Calculated properties

| compound | case | theory | density of states within about 0.4 eV of the Fermi level [states/eV per atom] |
|---|---|---|---|
| A15 V3Al | Al-site Nb, 12.5% Nb substitution | r²SCAN+SOC | 1.290 |